Simulation summary

Calculations on monoclinic Ba5Ta2O10 (space group C2) (compare: mixture) with RPBE yield a bandgap computed using the RPBE functional of 3.56 eV.
Calculations on Lu2Pd (space group I4/mmm) (compare: structure) with RPBE yield a bandgap computed using the RPBE functional of 0.00 eV.